Calculated properties

| formula | symmetry | system | theory | remark | result |
|---|---|---|---|---|---|
| Br-passivated 2×1 Si(100) surface with each dimer atom capped by a single Br | - | one impact of a neutral 25 eV Xe atom, normal incidence at 0 K, aimed 0.1 Å off the highest Si, the path missing an Br 2.1 Å above the top by 0.77 Å and a top-level Si by 0.10 Å, z measured downward from the host's highest atom, negative above it | r2SCAN molecular dynamics | one trajectory, not a mean | E_k(projectile) at t = 66.7 fs 4.44 eV; E_k(projectile) at t = 94.6 fs 2.20 eV; E_k(projectile) at t = 219.3 fs 0.11 eV; E_k(projectile) at t = 345.3 fs 0.40 eV; E_k(projectile) at t = 513.3 fs 1.30 eV; E_k(projectile) at t = 633.3 fs 1.79 eV |
| cubic yttrium(III) oxide | #206 | Sb(Y) center, Y site in a shell of 6 O, mean radius 2.28 Å, charge states 0 and -1 with net moments of 0 μB and 1 μB respectively, the 0 state being metastable | HSE | one charge is never the lowest (negative U); one vibration describes it poorly; such values missed their lab check | Huang-Rhys parameter for charge state 0, from the relaxed geometry of charge state -1 69; accepting-mode phonon energy ħΩ for charge state 0, along the 0/-1 configuration coordinate 24 meV; accepting-mode phonon energy ħΩ for charge state -1, along the 0/-1 configuration coordinate 21 meV |
| F-43m phase of AlAs with Si-for-As substitution at 6.25% of the As positions (doping level 1.4×10²¹ cm⁻³) | - | periodically doped with neutral impurities, r2SCAN cell parameters from before doping, excluding SOC | r²SCAN | the same calculation in HSE06 missed its lab check | plasma effective mass of holes (undoped host, rigid bands, same carrier density) 0.578 m_0; unscreened plasma energy of the undoped host in the rigid-band approximation at the same hole concentration 1.80 eV |
| bare MgO(100) | - | reaction Mg* + 2 HCl(g) + 2 N2H4(g) → Mg vacancy holding 2 H + MgCl2(N2H4)2(g) at a top Mg atom (originally bonded to 5 O), 1.41 nm² cell | HSE06-D3(BJ)//r2SCAN+rVV10 | not checked against measurements | overall ΔE per removed atom -1.38 eV |
| amorphous multicomponent oxide with In, Ga and Zn cations in a mole ratio of 2:3:1 | - | O atom (bonded to 2 Ga; 3.41 Å from the defect) at interstitial H (charge -1; as a hydroxyl; nearest metals Ga at 2.5 Å, In at 2.7 Å, In at 2.8 Å, In at 3.0 Å and Ga at 3.0 Å) | HSE06 on r2SCAN geometries | such values missed their lab check; a learned potential made the glass; it may ionize in a larger cell; metals trap two of the electrons, and in HSE06 such forms are almost never as stable as charge +1 | NQCC C_Q for ¹⁷O -5.95 MHz |
| Ga7AlAs8 (gallium aluminum arsenide) | #216 | Pt(Al) center, ordered phase of the alloy | HSE | spin-orbit coupling matters here, and is left out; less sure for a partly filled d or f shell | transition level ε(+/0) measured from the VBM 0.30 eV; transition level ε(+/0) measured down from the CBM 1.18 eV; transition level ε(0/−) measured from the VBM 0.74 eV; transition level ε(0/−) measured down from the CBM 0.74 eV |
| zinc-blende GaP | F-43m | O on P's site next to interstitial H, charge +1, spin 1/2, about Cs symmetry, nucleus: P with 4 Ga at 2.34 to 2.36 Å, 2.34 Å from the atom with the most spin | HSE | this charge is never the stable one; the isotropic part lacks core polarization | smallest-magnitude principal value of the ³¹P hyperfine tensor 30.3 MHz; ³¹P A-tensor principal component of second-largest magnitude 33.4 MHz; ³¹P A-tensor principal component of greatest magnitude 69.6 MHz |
| one Hf atom on free-standing monolayer 1T-TiS2 with one S vacancy in the upper face | - | - | RPBE on r2SCAN+rVV10 geometries | the same calculation in r2SCAN+rVV10 missed its lab check; the atom pulls one of the sheet's from its place | E_bind at the most favourable binding site, free-atom reference, positive when bound 5.80 eV; transition-state energy for penetration relative to the free atom -4.58 eV; ΔE at the most stable site, relative to an adatom on the defect-free sheet 0.20 eV; relative energy of the pass-through transition state (zero: adatom on pristine sheet) 1.43 eV |
| Si28B6P4O75 glass (a borophosphosilicate with Si, B and P in the atomic proportions 14:3:2) | - | reaction B-O + HBr → B-Br + H-O of one molecule with one B-O bond, for one 1.38 Å B–O bond chosen for a low-energy transition state, attacked B bonded to 3 O, leaving O bonded to 1 B and 1 Si with a bond angle of 127° | transition-state theory on r2SCAN+rVV10 | not checked against measurements; the glass is a bond-switching model; may be several orders of magnitude too high; no tunnelling or back reaction | log10 of the rate constant in s⁻¹ from the pre-reaction complex at 25 °C -8.1; decadic logarithm of the rate in s⁻¹, normalised per bond, with the dissolved molecules in equilibrium with 1 bar of gas at 25 °C -8.1 |
| elementary step CH3CH2O* + * → CH3CHO* + H* on Pt(111) | - | - | harmonic transition-state theory on rev-vdW-DF2 | this method missed its lab check on barriers | log10 of the forward rate coefficient in s⁻¹ at 200 °C 12.6; log10 of the forward rate coefficient in s⁻¹ at 300 °C 12.7; log10 of the forward rate coefficient in s⁻¹ at 400 °C 12.8; log10 of the reverse rate constant in s⁻¹ at 300 °C, per site at unit coverages 8.3 |
| p(2×2)-O/Ir(111) (0.25 ML, fcc hollow) | - | C atom (bonded to 3 H and N; one of 2 alike) of intact adsorbed SiH3(NMe2), surface concentration Γ = 0.98 nm⁻² | RPBE ΔSCF on r2SCAN+rVV10 geometries | not checked against measurements; at best metastable, as a reacted form is lower | core-level C 1s binding-energy shift (relative to C bonded to 3 H and N in gaseous SiH3(NMe2), after adding the adsorbate-free surface's work function) -0.88 eV |
| an O vacancy with added N near the interface of amorphous Al2O3 on amorphous InGaZnO4 | - | 5.1 Å into the amorphous Al2O3 from interface 2 | HISS | one site in one model; shallow levels aren't counted; the defect moves or rebonds away from this site; a nearby site is lower; a lower state of another sort isn't counted; includes a wider rearrangement of the stack; a more oxidized form may be more stable | stable charge state at the a-InGaZnO4 VBM 5 e |
| amorphous In2O3 | - | O atom (bonded to 3 In at 2.03 to 2.16 Å), defect-free, quenched sample 5 | r2SCAN with semicore states | such values missed their lab check; a learned potential made the glass | NQCC C_Q for ¹⁷O 4.36 MHz |
| α-aluminium oxide | - | Zn(Al)–H(i) pair, charge -1, spin 1/2, about C3 symmetry, nucleus: Zn with 1 H at 1.77 Å and 6 O at 1.99 to 2.15 Å, part of the defect, 1.77 Å from the atom with the most spin | HSE | this charge is never the stable one; the isotropic part lacks core polarization | ⁶⁷Zn HFC tensor eigenvalue of least magnitude 2.45 MHz; ⁶⁷Zn principal hyperfine coupling constant (intermediate in magnitude) -16.9 MHz; ⁶⁷Zn HFC tensor eigenvalue of greatest magnitude -16.9 MHz |
| amorphous In-Ga-Zn oxide (In:Ga:Zn = 3:2:1) | - | O atom (bonded to 3 In and 1 Ga; 2.84 Å from the defect) at interstitial H (charge -1; as a hydroxyl; nearest metals Ga at 2.4 Å, In at 2.5 Å, In at 2.8 Å, In at 3.0 Å and In at 3.6 Å) | LAK on r2SCAN geometries | such values missed their lab check; a learned potential made the glass; it may ionize in a larger cell; metals trap two of the electrons, and in HSE06 such forms are almost never as stable as charge +1; the sign means little, as η is near 1 | NQCC C_Q for ¹⁷O -1.96 MHz |
| holmium-doped HfO2 in the polar Pca2_1 phase, Ho on 12.5% of cation sites with compensating V_O on 3.12% of O sites | - | relaxed lattice parameters and positions (zero stress), one Hf28Ho4O62 SQS, no configurational averaging | r2SCAN+rVV10 | not checked against measurements | VRH bulk modulus 213 GPa; shear modulus (Voigt–Reuss–Hill average) 94 GPa |
| amorphous InZnO_x (In/Zn = 5/1) | - | In atom (bonded to 5 O at 2.04 to 2.18 Å), melt-quench model no. 6, without defects | LAK on r2SCAN geometries | such values missed their lab check, which had only other elements; a learned potential made the glass | C_Q(¹¹⁵In) -224 MHz |
| fourth transition state in the aqueous cleavage of the Si-N bond of SiF3-NHSiH3 (a cluster model of silicon nitride) by F⁻ | - | 2 further explicit waters, etchant at 1 mol/L, associative path; at this point: Si-N breaks | B3LYP-D4/C-PCM | - | silicon–nitrogen separation along the bond to the leaving group 3.158 Å; imaginary frequency magnitude 69 cm-1 |
| gaseous Sc(CH3)2Cl | - | - | ωB97X-D3(BJ) | - | dipole moment 1.92 D |
| wz-ZnS with a cation-site Mg concentration of 41.7% | - | relaxed lattice parameters and positions (zero stress), one Zn28Mg20S48 SQS, no configurational averaging | r2SCAN+rVV10 | not checked against measurements | static dielectric tensor component ε_11 = ε_22 at constant strain (3 ∥ c) 7.37; static relative permittivity ε_r along c at constant strain 7.82; in-plane optical dielectric constant (perpendicular to c) 4.66; high-frequency relative permittivity ε_∞ along c 4.75 |
| Ge(110) with every top Ge atom bearing a single H | - | etch step (*Ge)(*GeH)GeCl2 + Cl2(g) → (*GeH)GeCl3 + *GeCl (Cl2 breaking the Ge-Ge back bond; once the site has reacted with 1 HCl), 1.36 nm² slab cell | r2SCAN+rVV10 | - | length of the new Ge-Cl bond in the product (shorter of two) 2.15 Å; length of the new Ge-Cl bond in the product (longer of two) 2.20 Å |
| elementary step Si2H6(ad) → SiH3SiH2(ad) + H(ad) on acac-modified Mo(110) (ligand density 2.3 nm⁻²) | - | 1.75 nm² cell, acac: acetylacetonate | optB88-vdW//rev-vdW-DF2 | the same calculation in rev-vdW-DF2 missed its lab check on clean surfaces' barriers; an adsorbed state may be short-lived; the layer has a lower arrangement that the search missed; further bonds break past the saddle | E_a,rev (from separately adsorbed products) 1.06 eV |
| one additional F atom incorporated in an amorphous Ti42C17N41 matrix | - | strongest binding site in one cell, Ti neighbor distances 2.06/2.10/2.20 Å | r²SCAN | a most stable site has a host atom moved to another place, and a lower one may have been missed; a learned potential made the glass | Bader effective charge of F -0.82 e; approximate V̄_F per atom 1.0 Å^3; max. displacement u_max of the host atoms (reached by N) 4.49 Å |
| RuF5 adsorbed on Ru/Si-terminated CsCl-type RuSi(110) precovered with 7.2 CH3 per nm² | - | slab cell with a surface area of 0.97 nm² | rev-vdW-DF2 | this method missed its lab check on clean surfaces; the surface itself rearranges; the layer rearranges into a higher form than its reference, and a lower one may exist; an adsorbed state may be short-lived | coverage-induced change in adsorption energy from the clean surface (positive if weaker) 1.30 eV |
| Ru2Al3 | I4/mmm | Br trapped at a vacancy of Al, the lowest of the inequivalent Al sites | r²SCAN | not checked against measurements; the small cell strains the interstitial, raising its energy | log10 of the vacancy concentration per host atom required to trap 50% of the Br at 100 °C -82.3; log10 of the vacancy concentration per host atom required to trap 50% of the Br at 400 °C -45.9; log10 of the vacancy concentration per host atom required to trap 50% of the Br at 800 °C -29.0 |
| inward diffusion of N at the Si/Ti-terminated TiSi(210) surface | - | axes b < c < a, the most weakly bound atom of an adsorbed layer of 5.1 N atoms/nm² (5 per cell), with the others left on the surface, from its most stable site on the surface to that up to 2.15 Å deep | r2SCAN+rVV10 on rescaled rev-vdW-DF2 geometries | not checked against measurements | overall energy barrier without zero-point correction 1.22 eV |
| aqueous-phase [Cr(C4H5O6)(H2O)4]2+ | - | octahedral, quartet, ligand bound by 1 alcohol OH and 1 carboxyl O, protonated at alcohol O, carboxyl O and coordinated alcohol O; ligand, in any protonation state: L-tartrate | ωB97M-V/SMD//B3LYP-D4 with 12 explicit outer waters | - | combined IAO charge of all outer-sphere H2O molecules 0.79 e |
| amorphous multicomponent oxide with In, Ga and Zn cations in a mole ratio of 2:1:1 | - | O atom (neighbours Zn at 2.05 Å (which has 4 O), In at 2.16 Å (5 O), In at 2.16 Å (5 O), In at 2.38 Å (6 O); 2.57 Å from the defect) at an O vacancy holding one H (charge -1; as H on metal; the missing O was bonded to 1 Ga and 2 Zn; nearest metals Zn at 1.6 Å, Ga at 1.6 Å, Zn at 2.6 Å, Zn at 2.7 Å and Zn at 3.4 Å) | HSE06 on r2SCAN geometries | such values missed their lab check; a learned potential made the glass; it may ionize in a larger cell; metals trap two of the electrons, and in HSE06 such forms are almost never as stable as charge +1 | NQCC C_Q for ¹⁷O -1.17 MHz; asymmetry η_Q of the quadrupole coupling tensor 0.78 |
| monoclinic ZrO2 (P21/c) alloyed with Mg and W at 6.25% and 6.25% of the metal sites, respectively | - | relaxed lattice parameters and positions (zero stress), one Zr28Mg2W2O64 SQS, no configurational averaging | r2SCAN+rVV10 | not checked against measurements | VRH bulk modulus 162 GPa; shear modulus (Voigt–Reuss–Hill average) 86 GPa |
| HCOO on Cl-precovered Ru(0001) (5.9 Cl/nm²) | - | slab cell with a surface area of 1.02 nm² | r2SCAN+rVV10//rev-vdW-DF2 | the same calculation in rev-vdW-DF2 missed its lab check on clean surfaces | formation energy relative to H2O(g), CH4(g) and H2(g) 0.99 eV; coverage-induced change in adsorption energy from the clean surface (positive if weaker) 0.26 eV |
| bare InP(110) | - | In atom (in C2H6In; bonded to 2 C, and to 2 P of the surface) of the adsorbed product of the step InMe3 → InMe2* + Me*, coverage 0.68 per nm² | HSE06 ΔSCF on r2SCAN+rVV10 geometries | not checked against measurements; the product may have lower forms | binding-energy shift ΔE_B of the In 3d5/2 peak from In with 3 C neighbours in trimethylindium vapour -1.16 eV |
| O vacancy near the amorphous-Al2O3/bixbyite-In2O3(001) interface | - | d = 3.0 Å from interface 1 into a-Al2O3, local coordination 3 × Al | TASK | one site in one model; not converged with the cell's size; a lower structure may be missing; the same calculation in HSE06 missed its lab check | effective electron correlation energy, U_eff, of the defect in charge state +1 -2.05 eV |